Relaxed structures from a DFT study of B on Al's site at the As core of the 90° Shockley partial in AlAs (F-43m)

They can include metastable forms and reference structures, such as a clean host or a free molecule. Learned potentials proposed many of the starting structures, and made any amorphous part.

The defect in the dipole's cell (Al287As288B, charge -1, net moment 1 μB), relaxed in r2SCAN:
576
Lattice="19.6482 -19.728 0.0167 22.0094 19.728 -0.0284 0 0 16.0645" pbc="T T T"
As 20.435 -16.855 0.02
Al 22.733 -16.026 0.019
As 15.684 -13.56 0.02
As 22.634 -13.563 0.011
Al 18.01 -12.734 0.018
As 10.994 -10.274 0.029
As 17.987 -10.267 0.011
Al 13.329 -9.43 0.006
Al 20.311 -9.445 0.005
As 20.358 -6.981 0.001
Al 8.614 -6.128 0.023
Al 15.724 -6.145 0.001
As 36.244 -3.759 0.017
As 8.522 -3.671 0.024
Al 3.812 -2.867 0.018
Al 18.225 -2.867 -0.003
Al 1.104 0.414 0.024
Al 7.934 0.401 0.042
As 35.473 2.826 0.022
As 21.198 2.879 -0.008
Al 23.53 3.711 -0.01
Al 37.792 3.699 0.003
Al 16.689 3.763 -0.003
As 30.657 6.099 0.037
As 16.754 6.205 0.003
As 23.639 6.17 -0.002
Al 19.05 7.01 -0.002
Al 25.975 6.974 0.004
Al 32.995 6.96 0.015
As 12.154 9.428 -0.015
As 26.005 9.441 0.003
As 19.064 9.462 0.004
Al 14.455 10.229 0.021
Al 21.366 10.287 -0.003
Al 28.332 10.272 0.015
As 21.32 12.745 -0.004
As 28.303 12.739 0
Al 16.702 13.521 0.003
Al 23.629 13.565 -0.006
As 23.509 16.024 -0.015
Al 18.858 16.845 -0.008
Al 31.768 -2.992 0.108
As 3.442 -0.419 0.079
Al 30.649 3.608 0.083
As 14.422 12.672 0.064
Al 13.978 0.62 0.25
As 32.242 -0.645 0.542
Al 11.654 0.608 1.362
As 12.266 -3.576 1.862
Al 28.489 -2.937 1.903
As 34.744 -0.514 1.936
Al 24.371 0.425 1.933
As 10.972 2.934 1.922
As 16.977 -16.849 2.03
Al 19.288 -16.02 2.03
As 19.177 -13.56 2.023
As 26.069 -13.523 1.99
Al 14.482 -12.766 2.03
Al 21.487 -12.739 2.018
As 14.482 -10.279 2.02
As 21.454 -10.278 2.012
As 28.338 -10.271 1.99
Al 30.643 -9.483 1.987
Al 9.834 -9.405 2.04
Al 16.82 -9.446 2.02
Al 23.759 -9.449 2.01
As 16.867 -6.975 2.02
As 23.788 -6.993 2.005
As 30.622 -7.04 1.968
As 9.847 -6.91 2.028
Al 19.208 -6.156 2.01
Al 26.097 -6.188 1.997
Al 12.197 -6.061 1.957
As 5.032 -3.674 2.034
As 19.363 -3.693 2.006
As 26.19 -3.729 1.99
Al 21.713 -2.861 1.978
Al 35.099 -2.921 2.02
Al 14.71 -2.814 1.986
As 28.803 -0.483 1.953
As 22.023 -0.409 1.981
Al 17.546 0.413 2.029
Al 39.321 0.421 1.988
As 4.23 2.869 2.006
As 17.77 2.874 2.005
As 24.702 2.873 1.986
Al 27.082 3.643 1.983
Al 34.212 3.561 2.038
Al 20.072 3.709 2.006
Al 6.492 3.756 1.966
Al 13.236 3.801 1.97
As 27.153 6.123 2.001
As 34.156 6.07 2.015
As 13.296 6.237 2.003
As 20.179 6.169 2.007
Al 29.496 6.948 2.047
Al 8.718 7.016 1.954
Al 15.604 6.996 2.011
Al 22.49 7 2.007
As 15.609 9.44 2.026
As 29.52 9.438 2.023
As 22.522 9.462 2.008
Al 17.903 10.267 2.012
Al 24.843 10.284 2.01
As 17.858 12.719 2.012
As 24.811 12.749 2.006
Al 20.149 13.555 2.005
Al 27.133 13.589 2.01
As 20.027 16.011 1.995
Al 22.317 16.847 1.993
As 21.996 19.303 1.993
Al 32.915 -6.254 2.092
Al 7.359 -2.794 2.066
As 15.272 -0.417 2.063
Al 4.648 0.421 2.062
As 31.776 2.757 2.135
As 32.829 -3.82 2.156
As 7.029 -0.345 2.183
Al 31.071 0.375 2.378
As 11.798 -0.387 3.677
As 29.478 -3.902 3.941
Al 11.208 -2.76 3.932
Al 27.686 0.401 3.907
Al 35.862 0.403 3.909
As 20.444 -16.854 4.036
Al 22.745 -16.028 4.034
As 15.688 -13.562 4.033
As 22.633 -13.57 4.025
Al 18.012 -12.737 4.029
Al 24.931 -12.744 4.015
As 10.997 -10.279 4.041
As 17.986 -10.274 4.024
As 24.887 -10.291 4.014
Al 20.307 -9.454 4.02
Al 27.189 -9.492 4.002
Al 13.322 -9.403 4.019
As 27.187 -7.053 4.005
As 20.348 -6.993 4.016
As 13.345 -6.911 3.997
Al 29.499 -6.318 3.998
Al 22.663 -6.163 4.011
Al 15.706 -6.121 4.026
Al 8.688 -6.011 4.04
As 36.252 -3.754 4.025
As 15.818 -3.654 4.033
As 22.794 -3.704 4.005
As 8.719 -3.494 4.044
Al 3.79 -2.876 4.033
Al 18.205 -2.852 4.013
Al 25.11 -2.88 3.997
As 3.449 -0.423 4.025
As 25.385 -0.425 3.98
As 38.219 -0.418 3.996
Al 1.127 0.418 4.011
Al 14.093 0.397 4.038
Al 20.918 0.421 4.021
As 28.22 2.824 4.029
As 14.325 2.871 3.965
As 21.215 2.876 4.007
As 35.477 2.852 4.033
As 7.568 3.015 4
Al 16.624 3.693 4.005
Al 23.546 3.709 3.998
Al 37.801 3.702 4.007
Al 9.868 3.788 3.95
As 9.86 6.235 3.957
As 16.722 6.153 4.017
As 23.654 6.173 4.008
Al 12.152 7.037 3.999
Al 19.025 6.98 4.013
Al 25.989 6.985 4.008
Al 32.998 6.953 4.024
As 19.05 9.437 4.016
As 12.139 9.479 3.998
As 26.029 9.461 4.012
Al 14.455 10.234 4.031
Al 21.354 10.272 4.016
Al 28.36 10.312 4.023
As 21.311 12.731 4.013
As 28.364 12.802 4.013
Al 16.708 13.525 4.024
Al 23.619 13.554 4.012
As 23.494 16.013 4.004
Al 18.866 16.852 3.999
As 18.579 -0.408 4.076
Al 30.638 3.603 4.131
As 30.656 6.093 4.078
As 14.431 12.671 4.06
Al 31.7 -3.037 4.199
Al 8.049 0.614 4.275
As 31.207 -0.619 4.739
Al 10.371 0.606 5.384
As 28.901 -0.623 5.766
As 34.852 -0.468 5.939
As 10.983 2.941 5.937
As 16.97 -16.85 6.049
Al 19.286 -16.024 6.046
As 19.173 -13.563 6.041
As 26.066 -13.525 6.038
Al 14.518 -12.724 6.039
Al 21.485 -12.744 6.035
As 14.496 -10.251 6.026
As 21.448 -10.284 6.031
As 28.339 -10.273 6.012
Al 23.754 -9.458 6.02
Al 30.645 -9.486 6.033
Al 9.835 -9.407 6.047
Al 16.83 -9.439 6.031
As 16.873 -6.976 6.023
As 23.778 -7.004 6.021
As 30.634 -7.047 6.036
As 9.847 -6.912 6.044
Al 19.208 -6.16 6.024
Al 26.089 -6.214 6.015
Al 12.196 -6.061 6.026
As 26.169 -3.763 6.01
As 5.009 -3.705 6.032
As 19.347 -3.702 6.018
As 12.26 -3.573 6.025
Al 28.479 -3.038 5.98
Al 21.683 -2.865 6.016
Al 35.122 -2.932 6.03
Al 7.324 -2.811 6.035
As 22.028 -0.417 6.025
Al 24.341 0.44 6.001
Al 39.36 0.425 5.991
As 4.22 2.873 6.033
As 17.748 2.868 6.016
As 24.683 2.887 6.016
Al 13.266 3.742 5.979
Al 20.065 3.696 6.012
Al 27.041 3.695 6.013
Al 6.492 3.754 6.034
As 13.285 6.199 5.997
As 20.175 6.159 6.019
As 27.14 6.159 6.029
As 34.202 6.159 6.035
Al 8.718 7.01 5.977
Al 15.59 6.986 6.022
Al 22.489 6.989 6.016
As 15.599 9.434 6.038
As 22.519 9.451 6.021
As 29.517 9.455 6.038
Al 17.9 10.251 6.023
Al 24.841 10.265 6.022
As 17.863 12.701 6.022
As 24.803 12.73 6.017
Al 20.151 13.554 6.021
Al 27.122 13.567 6.015
As 20.027 16.013 6.011
Al 22.321 16.85 6.015
As 22.049 19.313 6.011
Al 32.937 -6.28 6.089
Al 14.677 -2.793 6.063
As 6.754 -0.411 6.107
Al 4.479 0.41 6.072
Al 17.379 0.42 6.07
Al 34.294 3.69 6.056
Al 29.486 6.972 6.062
As 32.894 -3.842 6.154
As 14.995 -0.345 6.184
As 31.958 2.825 6.161
Al 32.62 0.44 6.439
As 10.226 -0.406 7.682
Al 10.843 -2.785 7.939
As 25.549 -0.418 7.941
Al 27.934 0.406 7.888
Al 35.963 0.389 7.919
As 22.637 -13.562 8.044
Al 24.926 -12.701 8.033
As 17.982 -10.269 8.044
As 24.899 -10.251 8.03
Al 27.209 -9.454 8.02
Al 13.329 -9.428 8.039
Al 20.306 -9.449 8.039
As 13.374 -6.953 8.014
As 20.346 -6.986 8.037
As 27.23 -7.001 8.025
Al 22.666 -6.16 8.031
Al 29.537 -6.207 8.045
Al 15.725 -6.146 8.036
As 36.252 -3.788 8.037
As 15.865 -3.689 8.031
As 22.803 -3.696 8.027
Al 18.228 -2.869 8.038
Al 25.126 -2.864 8.011
As 18.581 -0.424 8.025
As 38.273 -0.433 8.006
Al 20.896 0.425 8.013
As 28.25 2.846 8.001
As 7.632 2.878 8.015
As 21.2 2.877 8.026
As 14.405 3.021 8.01
Al 23.531 3.713 8.023
Al 37.804 3.707 8.036
Al 9.886 3.77 7.952
Al 16.689 3.764 8.025
As 9.855 6.215 7.981
As 16.753 6.207 8.03
As 23.64 6.171 8.031
Al 12.156 7.003 8.01
Al 19.05 7.009 8.028
Al 25.976 6.97 8.045
Al 32.994 6.967 8.043
As 12.142 9.448 8.024
As 26.006 9.439 8.039
As 19.063 9.461 8.033
Al 21.366 10.284 8.03
Al 28.332 10.273 8.047
As 21.321 12.742 8.029
As 28.303 12.74 8.032
Al 16.71 13.494 8.03
Al 23.631 13.561 8.028
As 23.512 16.02 8.022
Al 18.868 16.829 8.025
As 20.441 -16.855 8.057
Al 22.739 -16.025 8.054
As 15.684 -13.557 8.053
Al 18.01 -12.734 8.05
As 10.994 -10.269 8.061
Al 8.615 -6.127 8.055
As 8.523 -3.67 8.055
As 29.592 -3.745 8.068
Al 3.815 -2.869 8.053
As 3.457 -0.42 8.123
Al 1.126 0.416 8.077
Al 7.935 0.402 8.075
As 35.48 2.83 8.058
Al 30.649 3.616 8.122
As 30.658 6.104 8.07
Al 14.45 10.229 8.051
As 14.417 12.674 8.092
Al 31.912 -3.017 8.229
Al 13.978 0.621 8.28
As 32.47 -0.612 8.741
Al 11.654 0.608 9.392
As 34.754 -0.611 9.808
As 12.265 -3.576 9.894
As 28.819 -0.495 9.946
As 26.069 -13.523 10.025
As 21.455 -10.277 10.045
As 28.336 -10.272 10.026
Al 30.64 -9.489 10.049
Al 23.761 -9.448 10.041
As 23.791 -6.992 10.037
Al 19.207 -6.156 10.05
Al 26.1 -6.186 10.03
Al 12.197 -6.061 9.99
As 26.199 -3.727 10.021
Al 21.709 -2.861 10.048
Al 14.71 -2.814 10.019
As 22.022 -0.408 10.016
Al 24.369 0.428 9.955
Al 39.318 0.428 10.032
As 4.233 2.869 10.041
As 10.972 2.934 9.952
As 17.769 2.875 10.035
As 24.699 2.874 10.022
Al 20.071 3.711 10.037
Al 6.494 3.756 10
Al 13.236 3.8 9.999
As 34.151 6.077 10.044
As 13.296 6.237 10.03
As 20.178 6.17 10.038
Al 8.718 7.014 9.988
Al 15.604 6.994 10.039
Al 22.49 7 10.04
As 22.522 9.462 10.041
Al 17.904 10.261 10.044
Al 24.843 10.282 10.044
As 17.86 12.714 10.049
As 24.812 12.748 10.04
Al 20.152 13.55 10.039
Al 27.134 13.588 10.043
As 20.029 16.007 10.032
Al 22.319 16.846 10.028
As 21.992 19.302 10.037
As 16.982 -16.844 10.064
Al 19.295 -16.016 10.064
As 19.178 -13.557 10.056
Al 14.481 -12.764 10.062
Al 21.489 -12.737 10.05
As 14.481 -10.279 10.053
Al 9.832 -9.404 10.073
Al 16.819 -9.446 10.055
As 16.866 -6.975 10.057
As 30.617 -7.044 10.068
As 9.846 -6.909 10.061
Al 32.923 -6.304 10.145
As 5.034 -3.675 10.069
As 19.36 -3.693 10.057
Al 35.114 -3.042 10.066
Al 28.504 -2.949 10.109
Al 7.361 -2.795 10.099
As 15.272 -0.417 10.094
Al 4.656 0.422 10.103
Al 17.545 0.414 10.063
Al 27.079 3.637 10.05
Al 34.197 3.574 10.063
As 27.152 6.118 10.05
Al 29.492 6.952 10.081
As 15.609 9.437 10.053
As 29.519 9.441 10.055
As 7.034 -0.345 10.219
As 31.761 2.758 10.181
As 32.844 -3.874 10.284
Al 31.048 0.376 10.474
As 11.797 -0.387 11.708
Al 24.93 -12.742 12.049
As 24.887 -10.288 12.047
Al 27.189 -9.496 12.039
As 27.182 -7.057 12.039
As 13.344 -6.911 12.03
Al 22.678 -6.155 12.049
Al 11.207 -2.76 11.964
As 25.385 -0.421 11.997
As 38.106 -0.423 11.979
Al 27.71 0.319 11.955
Al 35.72 0.407 11.97
As 14.325 2.87 11.994
As 21.211 2.879 12.04
As 7.569 3.012 12.033
Al 16.623 3.693 12.035
Al 23.542 3.708 12.034
Al 37.797 3.698 12.035
Al 9.869 3.783 11.983
As 9.86 6.229 11.989
As 16.721 6.152 12.047
As 23.652 6.173 12.042
Al 12.156 7.02 12.033
Al 19.024 6.98 12.046
Al 25.988 6.986 12.048
As 12.148 9.456 12.039
As 26.028 9.462 12.048
Al 21.353 10.272 12.049
As 21.311 12.731 12.048
As 28.364 12.801 12.046
Al 23.619 13.555 12.045
As 23.495 16.013 12.038
Al 18.863 16.851 12.031
As 20.447 -16.853 12.07
Al 22.747 -16.025 12.068
As 15.682 -13.566 12.065
As 22.633 -13.567 12.059
Al 18.009 -12.739 12.062
As 10.995 -10.28 12.073
As 17.988 -10.274 12.058
Al 20.311 -9.45 12.054
Al 13.32 -9.403 12.053
As 20.36 -6.988 12.052
Al 29.474 -6.288 12.091
Al 15.704 -6.121 12.061
Al 8.688 -6.012 12.073
As 36.26 -3.761 12.093
As 15.813 -3.653 12.069
As 22.846 -3.699 12.059
As 8.719 -3.495 12.077
Al 3.791 -2.876 12.066
Al 25.18 -2.876 12.058
Al 18.199 -2.85 12.054
As 3.445 -0.423 12.06
As 18.579 -0.406 12.109
Al 1.122 0.419 12.051
Al 14.092 0.396 12.069
Al 20.919 0.426 12.055
As 28.229 2.764 12.087
As 35.456 2.856 12.052
As 30.649 6.1 12.109
Al 32.994 6.953 12.059
As 19.05 9.438 12.051
Al 14.463 10.211 12.07
Al 28.359 10.312 12.057
As 14.443 12.643 12.108
Al 16.712 13.511 12.066
As 29.384 -3.848 12.248
Al 30.625 3.613 12.176
Al 31.666 -3.062 12.301
Al 8.052 0.612 12.311
As 31.109 -0.672 12.777
Al 10.373 0.604 13.419
As 28.8 -0.909 13.814
As 28.337 -10.282 14.045
Al 26.148 -6.141 14.046
As 19.357 -3.699 14.05
As 26.439 -3.66 14.031
B 28.488 -3.045 13.99
Al 21.698 -2.864 14.047
As 34.76 -0.459 14.006
Al 24.351 0.437 14.031
Al 39.283 0.418 14.005
As 10.984 2.938 13.97
As 17.745 2.87 14.049
As 24.682 2.884 14.048
Al 13.269 3.733 14.012
Al 20.061 3.698 14.045
As 13.291 6.187 14.03
Al 8.717 7.002 14.01
Al 22.487 6.989 14.05
As 24.802 12.733 14.05
Al 27.122 13.566 14.048
As 20.024 16.022 14.045
Al 22.316 16.856 14.043
As 21.996 19.315 14.023
As 16.961 -16.849 14.074
Al 19.281 -16.023 14.075
As 19.174 -13.559 14.072
As 26.064 -13.527 14.071
Al 14.515 -12.726 14.075
Al 21.489 -12.734 14.067
As 14.497 -10.253 14.058
As 21.464 -10.267 14.063
Al 30.647 -9.51 14.068
Al 9.834 -9.409 14.081
Al 16.832 -9.438 14.064
Al 23.774 -9.428 14.052
As 30.639 -7.079 14.074
As 16.877 -6.975 14.055
As 23.826 -6.959 14.051
As 9.846 -6.914 14.077
Al 32.937 -6.3 14.127
Al 19.213 -6.157 14.056
Al 12.195 -6.062 14.059
As 5.009 -3.706 14.065
As 12.256 -3.573 14.058
Al 35.099 -2.915 14.086
Al 7.324 -2.812 14.068
Al 14.671 -2.791 14.096
As 6.754 -0.413 14.14
As 22.034 -0.414 14.054
Al 4.48 0.41 14.104
Al 17.378 0.423 14.102
As 4.22 2.872 14.065
Al 27.045 3.676 14.051
Al 34.279 3.685 14.095
Al 6.492 3.752 14.067
As 27.142 6.146 14.06
As 20.173 6.161 14.052
As 34.2 6.155 14.066
Al 15.594 6.979 14.058
Al 29.483 6.972 14.098
As 15.607 9.425 14.078
As 22.519 9.451 14.054
As 29.515 9.455 14.071
Al 17.903 10.254 14.06
Al 24.839 10.269 14.054
As 17.864 12.706 14.068
Al 20.15 13.56 14.053
As 32.898 -3.873 14.202
As 14.993 -0.344 14.217
As 31.944 2.835 14.175
Al 32.48 0.428 14.46
As 10.226 -0.406 15.717
As 29.437 -3.708 15.816
Al 27.945 0.333 15.915
Al 27.203 -9.464 16.05
As 13.373 -6.954 16.045
Al 29.495 -6.179 16.025
As 22.858 -3.692 16.031
Al 25.201 -2.863 16.007
Al 10.842 -2.786 15.972
As 25.547 -0.415 15.982
As 38.227 -0.425 16.033
Al 20.9 0.427 16.043
Al 35.882 0.362 16.043
As 28.263 2.794 16.012
As 7.632 2.877 16.047
As 14.406 3.02 16.047
Al 9.886 3.767 15.985
As 9.856 6.211 16.013
Al 12.161 6.989 16.041
Al 24.922 -12.703 16.063
As 24.894 -10.254 16.062
As 27.214 -7.016 16.056
Al 22.68 -6.152 16.056
As 15.862 -3.688 16.06
As 18.583 -0.423 16.056
